Q: What does LAK on r²SCAN geometries give for the F-43m phase of BP with C-for-B substitution at 3.12% of the B positions (doping level 1.3×10²¹ cm⁻³) (neutral dopants arranged periodically, fixed undoped r2SCAN cell, without spin-orbit interaction) (remark: not checked against measurements)?
A: The shift of the valence band edge on doping (aligned at the host's cores) is -0.078 eV, the spectral weight kept by the valence band edge is 98 %, the share of the valence band edge on C is 1.1 %, the shift of the conduction band edge on doping (aligned at the host's cores) is -0.130 eV, the spectral weight kept by the conduction band edge is 93 % and the share of the conduction band edge on C is 4.2 %.

Task: estimate the TASK on r²SCAN+rVV10 geometries result for 2H-WSe2 (P63/mmc) substitutionally doped with sulfur to 6.7×10²⁰ cm⁻³ (2.08% of the selenium sites) (layered bulk, neutral dopants in a periodic supercell, undoped r2SCAN+rVV10 lattice parameters, without SOC) (remark: not checked against measurements).
Answer: shift of the valence band edge on doping (aligned at the host's cores) 0.007 eV, spectral weight kept by the valence band edge 100 %, share of the valence band edge on S 0.7 %, shift of the conduction band edge on doping (aligned at the host's cores) 0.007 eV, spectral weight kept by the conduction band edge 99 % and share of the conduction band edge on S 0.4 %

Q: What does r2SCAN meta-GGA give for H-doped α-Ga2O3 (R-3c) with 2.08% of the O sites substituted (1.3×10²¹ cm⁻³) (neutral dopants arranged periodically, fixed undoped r2SCAN cell, without spin-orbit interaction) (remark: not checked against measurements)?
A: The shift of the valence band edge on doping (aligned at the host's cores) is -0.041 eV, the spectral weight kept by the valence band edge is 93 %, the share of the valence band edge on H is 0.1 %, the shift of the conduction band edge on doping (aligned at the host's cores) is 0.148 eV, the spectral weight kept by the conduction band edge is 94 % and the share of the conduction band edge on H is 1.5 %.

Task: estimate the LAK on r²SCAN geometries result for the F-43m phase of AlSb with O-for-Sb substitution at 6.25% of the Sb positions (doping level 1.1×10²¹ cm⁻³) (periodic neutral doping, host r2SCAN-rVV10 lattice, site symmetry 3m, without spin-orbit coupling) (remark: not checked against measurements).
Answer: shift of the valence band edge on doping (aligned at the host's cores) -0.049 eV, spectral weight kept by the valence band edge 68 %, share of the valence band edge on O 1.0 %, spin splitting of the valence band edge (minority minus majority) -0.016 eV, shift of the conduction band edge on doping (aligned at the host's cores) 0.045 eV and spectral weight kept by the conduction band edge 75 %

Task: estimate the r2SCAN meta-GGA result for GaAlAs2 (space group P-4m2) in which Mg replaces 3.12% of the Ga atoms (3.4×10²⁰ cm⁻³) (atomically ordered alloy, neutral dopants on a regular lattice, r2SCAN cell of the dopant-free crystal, SOC off) (remark: not checked against measurements).
Answer: shift of the valence band edge on doping (aligned at the host's cores) 0.037 eV, spectral weight kept by the valence band edge 96 %, share of the valence band edge on Mg 0.4 %, shift of the conduction band edge on doping (aligned at the host's cores) 0.047 eV, spectral weight kept by the conduction band edge 95 % and share of the conduction band edge on Mg 0.1 %

Q: What does r2SCAN meta-GGA give for the F-43m phase of BP with Mg-for-B substitution at 6.25% of the B positions (doping level 2.7×10²¹ cm⁻³) (neutral dopants arranged periodically, fixed undoped r2SCAN cell, without spin-orbit interaction) (remark: not checked against measurements)?
A: The shift of the valence band edge on doping (aligned at the host's cores) is 0.538 eV, the spectral weight kept by the valence band edge is 68 %, the share of the valence band edge on Mg is 3.1 %, the shift of the conduction band edge on doping (aligned at the host's cores) is 0.183 eV, the spectral weight kept by the conduction band edge is 88 % and the share of the conduction band edge on Mg is 1.7 %.

Task: estimate the r2SCAN meta-GGA result for P-doped CdTe (F-43m, 9.0×10²⁰ cm⁻³, 6.25% of Te sites substituted) (non-SOC calculation, ordered array of charge-neutral dopants, undoped r2SCAN+rVV10 cell parameters) (remark: not checked against measurements).
Answer: shift of the valence band edge on doping (aligned at the host's cores) 0.078 eV, spectral weight kept by the valence band edge 96 %, share of the valence band edge on P 6.5 %, shift of the conduction band edge on doping (aligned at the host's cores) 0.029 eV, spectral weight kept by the conduction band edge 99 % and share of the conduction band edge on P 3.3 %

Task: estimate the LAK on r²SCAN+rVV10 geometries result for 2H-MoS2 (P63/mmc) substitutionally doped with zirconium to 7.7×10²⁰ cm⁻³ (4.17% of the molybdenum sites) (layered bulk, neutral dopants in a periodic supercell, undoped r2SCAN+rVV10 lattice parameters, without SOC) (remark: not checked against measurements; its carriers just fill a band of the ordered array, and might be free in a random alloy).
Answer: shift of the valence band edge on doping (aligned at the host's cores) 0.128 eV, spectral weight kept by the valence band edge 87 %, share of the valence band edge on Zr 2.7 %, shift of the conduction band edge on doping (aligned at the host's cores) 0.040 eV, spectral weight kept by the conduction band edge 94 % and share of the conduction band edge on Zr 0.3 %